First-principles data

We ran DFT (PBE) on Sc8P3I3 [C2/m] (-1.5% [001] uniaxial strain, lateral dimensions fixed) and found that its density of states within about 0.4 eV of the Fermi level is 0.797 states/eV per atom, its energy relative to the unstrained cell is 1.603 meV/atom and its uniaxial stress, positive in tension is -1.519 GPa.
We ran rSCAN on VTa3Se10 [Cm] (ε_biax = +2% in the (001) plane) and found that its density of states within about 0.4 eV of the Fermi level is 0.437 states/eV per atom.
When Ba2LaAu3O7 [Pmmm] is calculated with DFT (r2SCAN), the density of states within about 0.4 eV of the Fermi level is 0.138 states/eV per atom.
We ran DFT (LDA) on MoW2TaS8 [P-6m2] and found that its density of states within about 0.4 eV of the Fermi level is 0.175 states/eV per atom.
When ZrHf6N7 [C2/m] (ε_biax = +1.6% in the (001) plane) is calculated with DFT (PBE), the density of states within about 0.4 eV of the Fermi level is 0.329 states/eV per atom, the energy relative to the unstrained cell is 9.199 meV/atom and the mean in-plane stress, positive in tension is 7.816 GPa.
When Hf4S2Se3Te3 [P3m1] (uniaxially strained by -1% along [1-100]) is calculated with PBE+D3(BJ), the density of states within about 0.4 eV of the Fermi level is 0.204 states/eV per atom, the energy relative to the unstrained cell is 0.755 meV/atom and the uniaxial stress, positive in tension is -0.885 GPa.
When Ti3WTe8 [Imm2] (constrained to the WMo3Te8 lattice) is calculated with rev-vdW-DF2, the density of states within about 0.4 eV of the Fermi level is 0.806 states/eV per atom.
We ran RPBE on tricobalt tetrasulfide [Fd-3m] (+1.6% [001] uniaxial strain, lateral dimensions fixed) and found that its density of states within about 0.4 eV of the Fermi level is 0.756 states/eV per atom, its energy relative to the unstrained cell is 2.161 meV/atom and its uniaxial stress, positive in tension is 2.848 GPa.
We ran DFT (PBEsol) on W5Ge3Si7 [Fmm2] (ε_biax = +0.75% in the (001) plane) and found that its density of states within about 0.4 eV of the Fermi level is 0.172 states/eV per atom.
When TaNbN2 [P-6] is calculated with DFT (PBEsol) (remark: doubtful), the density of states within about 0.4 eV of the Fermi level is 0.131 states/eV per atom.
We ran DFT (r2SCAN) on Nb3RuO8 [R-3] (remark: doubtful: the average over energy may be far from the value at the Fermi level itself, and can even change the other way) and found that its density of states within about 0.4 eV of the Fermi level is 0.537 states/eV per atom.
We ran revPBE+D3(BJ) on Bi3Ca5 [P6_3/mcm] (constrained to the Ba5Bi3 lattice) (remark: doubtful) and found that its density of states within about 0.4 eV of the Fermi level is 0.504 states/eV per atom.
When NiCo3Si8 [Cmmm] (at 16 gigapascals) is calculated with RPBE, the density of states within about 0.4 eV of the Fermi level is 0.254 states/eV per atom.
We ran DFT (PBE) on Zr4Hf4CN7 [Amm2] (at 5 GPa) and found that its density of states within about 0.4 eV of the Fermi level is 0.268 states/eV per atom.
We ran revPBE on NbZrCN [P4mm] (+3% [001] uniaxial strain, lateral dimensions fixed) and found that its density of states within about 0.4 eV of the Fermi level is 0.394 states/eV per atom.
We ran DFT (PBEsol) on In2CuNi [P2/m] and found that its density of states within about 0.4 eV of the Fermi level is 0.360 states/eV per atom.